[r2SCAN+rVV10] one yttrium atom on an unsupported 1H-MoS2 monolayer with two neighbouring sulfur vacancies on the upper side, landing site for approach from below: Bader charge of Y = 1.82 e, Hirshfeld moment of Y = 0.00 μB, net spin moment = 1 μB, shortest Y-S distance = 2.48 Å, shortest Y-Mo distance = 3.33 Å
[DFT-LDA] Zn and Ge co-doped wurtzite AlN (25% and 25% of cation sites, respectively), zero stress, single Al24Zn12Ge12N48 SQS, monodomain state (remark: not checked against measurements): elastic constant C11 = 350 GPa, elastic constant C12 = 134 GPa, elastic constant C13 = 105 GPa, elastic constant C33 = 379 GPa, elastic constant C44 = 93 GPa
[RPBE//rev-vdW-DF2] the reaction Mo(N(CH3)2)* + H* → Mo* + HN(CH3)2* on Si-terminated Mo3Si(110) (remark: the saddle is only one stage's, and another may be higher; DFT didn't follow the whole path): activation barrier from the separately adsorbed reactants = 1.41 eV
[HSE06 on r2SCAN+rVV10 geometries] Mg-doped m-Hf0.5Zr0.5O2 (P21/c), 3.12 cat% Mg, with 1.56% compensating O vacancies, coherent with the (001) plane of the polar phase at -1% biaxial strain, in its own most stable orientation, one SQS supercell (Zr16Hf15MgO63) (remark: not checked against measurements): energy relative to the polar Pca21 film = -51.0 meV per formula unit
[r²SCAN] non-crystalline In–Ga–Zn oxide with [In]:[Ga]:[Zn] = 2:1:1, O atom (bonded to 1 In, 1 Ga and 1 Zn; 3.49 Å from the defect) at interstitial H (charge -1; as a hydroxyl; nearest metals Ga at 2.3 Å, Ga at 2.4 Å, Zn at 2.6 Å, Zn at 2.6 Å and Zn at 2.6 Å) (remark: such values missed their lab check; a learned potential made the glass; it may ionize in a larger cell; metals trap two of the electrons, and in HSE06 such forms are almost never as stable as charge +1): quadrupole coupling C_Q of ¹⁷O = 4.48 MHz, field-gradient asymmetry η = 0.26
[binary-encounter-Bethe (BEB) theory on Hartree-Fock orbitals with an ωB97M-V threshold] gaseous MoO(acac)2, name: bis(acetylacetonato)oxomolybdenum (remark: not checked against measurements; its ionization threshold is unsure; Hartree-Fock's electronic state may differ from DFT's): total electron-impact ionization cross section at 50 eV = 30.3 Å², total electron-impact ionization cross section at 70 eV = 33.1 Å², total electron-impact ionization cross section at 100 eV = 33.2 Å², total electron-impact ionization cross section at 200 eV = 27.4 Å², total electron-impact ionization cross section at 500 eV = 16.6 Å², total electron-impact ionization cross section at 1000 eV = 10.2 Å²
[LAK on r2SCAN geometries] amorphous InGaZnO4 quenched at 270 K/ps, In atom (bonded to 4 O and 1 H; to 5 O without the defect; 1.96 Å from the defect) at an O vacancy holding one H (charge +1; as H on metal; the missing O was bonded to 1 In, 1 Ga and 1 Zn; nearest metals Ga at 2.0 Å, In at 2.1 Å, Zn at 2.7 Å, In at 3.1 Å and Ga at 3.4 Å) (remark: such values missed their lab check, which had only other elements; a learned potential made the glass; the sign means little, as η is near 1): quadrupole coupling C_Q of ¹¹⁵In = 105 MHz
[GGA-PBEsol] W (Im-3m), randomly placed interstitial H atoms, 12.0 per 100 lattice sites: shortest distance from H to the nearest H = 2.18 Å, shortest distance from H to the nearest W = 1.81 Å, shortest distance from W to the nearest W = 2.62 Å
[r2SCAN+rVV10] calcium-doped ZrO2 in the polar Pca2_1 phase, Ca on 3.12% of cation sites with compensating V_O on 1.56% of O sites, coherent with the (001) plane of the polar phase at +1% biaxial strain, in its own most stable orientation, one SQS supercell (Zr31CaO63) (remark: not checked against measurements): calculated band gap (counting any defect levels) = 3.90 eV
[LAK on r2SCAN geometries] amorphous Ga2O3 (a-Ga2O3), Ga atom (bonded to 5 O; to 4 O without the defect; 3.95 Å from the defect) at an O vacancy (charge 0; the missing O was bonded to 3 Ga; nearest metals Ga at 1.5 Å, Ga at 1.7 Å, Ga at 2.2 Å, Ga at 3.3 Å and Ga at 3.5 Å) (remark: such values missed their lab check; a learned potential made the glass): quadrupole coupling C_Q of ⁷¹Ga = 10.9 MHz
[r²SCAN] amorphous In-Ga-Zn oxide (In:Ga:Zn = 3:1:2), Zn atom (bonded to 4 O; 3.75 Å from the defect) at an O vacancy (charge 0; the missing O was bonded to 3 In; nearest metals In at 1.3 Å, In at 1.9 Å, In at 2.6 Å, In at 3.6 Å and Zn at 3.8 Å) (remark: such values missed their lab check; a learned potential made the glass): quadrupole coupling C_Q of ⁶⁷Zn = -27.5 MHz, field-gradient asymmetry η = 0.40
[HSE06 ΔSCF] SiO2 on the polar faces of GaN, Si atom (bonded to 4 O at 1.59 to 1.76 Å; 1.8 Å from the defect's centre; 4.3 Å into the amorphous SiO2 from the interface at the Ga face (0001) of GaN) at an O vacancy (charge +2; 4.4 Å into the amorphous SiO2 from the interface at the Ga face (0001) of GaN) in a stack (remark: atoms' shifts narrowly missed their lab check; one small model of the interface; includes a wider rearrangement of the stack; atoms move off their sites; the defect has rebonded away from its first site; the frozen core made Si's shifts 12% too large in test molecules): core-level Si 2p binding-energy shift (relative to the mean line inside the amorphous SiO2 without the defect) = 1.27 eV